1. C20H24N2O6 [P-1]: r2SCAN+rVV10 hole eff. mass (9° from [1−10]) 0.98 m_0, hole eff. mass (9° from [110]) 7.8 m_0
2. YAuOTe [Cmme]: r2SCAN meta-GGA hole effective mass along [100] 0.22 m_0, hole effective mass along the b axis 0.38 m_0, m*h,∥c 1.9 m_0